CuAu3 (Pm-3m) by PBEsol → mean carrier speed at the Fermi energy 8.259 10⁵ m/s, Voigt–Reuss–Hill shear modulus 36.56 GPa, isotropic Young's modulus in the Voigt–Reuss–Hill (VRH) scheme 102.5 GPa, second-order elastic constant C$_{11}$ 205.1 GPa, second-order elastic constant C$_{12}$ 160.3 GPa, second-order elastic constant C$_{44}$ 50.78 GPa